When HCO* decomposition into CH* and O* on iridium (111) precovered with 5.8 CH nm⁻² (surface cell area 1.03 nm²) is calculated with rev-vdW-DF2 (remark: the barrier may be too high, as the path starts above the reactants' lowest state), the C-O bond length in the transition state (breaking bond) is 1.85 angstrom, the modulus of the imaginary harmonic frequency of the transition structure on a rigid slab is 515 cm-1, the total net Bader charge of the adsorbed species in the TS geometry is -0.79 e and the ZPE correction to Ea,fwd is -0.06 eV. When CHCO* → CHC* + O* on Ru(0001) is calculated with rev-vdW-DF2, the C-O bond length in the transition state (breaking bond) is 1.81 angstrom, the modulus of the imaginary harmonic frequency of the transition structure on a rigid slab is 529 cm-1, the total net Bader charge of the adsorbed species in the TS geometry is -1.15 e and the ZPE correction to Ea,fwd is -0.04 eV. When CH3C(O)CHC(CH2)O* → CH3C(O)CHCCH2* + O* on the Sc/Si-terminated ScSi(010) surface (lattice constants c < a < b) is calculated with rev-vdW-DF2 (remark: the program warned about an electronic state), the C-O bond length in the transition state (breaking bond) is 1.73 angstrom, the modulus of the imaginary harmonic frequency of the transition structure on a rigid slab is 342 cm-1, the total net Bader charge of the adsorbed species in the TS geometry is -2.57 e and the ZPE correction to Ea,fwd is -0.09 eV. When decomposition of adsorbed CHOH to adsorbed CH and adsorbed OH on the Rh(111) surface is calculated with rev-vdW-DF2, the C-O bond length in the transition state (breaking bond) is 2.05 angstrom, the modulus of the imaginary harmonic frequency of the transition structure on a rigid slab is 360 cm-1, the total net Bader charge of the adsorbed species in the TS geometry is -0.45 e and the ZPE correction to Ea,fwd is -0.06 eV.